crystal & system & theory & remark & elastic stiffness constant C$_{11}$ [GPa] & elastic stiffness constant C$_{12}$ [GPa] & elastic stiffness constant C$_{13}$ [GPa] & elastic stiffness constant C$_{33}$ [GPa] & elastic stiffness constant C$_{44}$ [GPa] \\
\hline
wurtzite-structure AlN containing 8.33 at.% calcium and 8.33 at.% hafnium relative to total cations & (0001) thin film under +1% biaxial strain, one quasirandom Al$_{40}$Ca$_4$Hf$_4$N$_{48}$ supercell, monodomain state & DFT (LDA) & not checked against measurements & 313 & 134 & 121 & 251 & 102 \\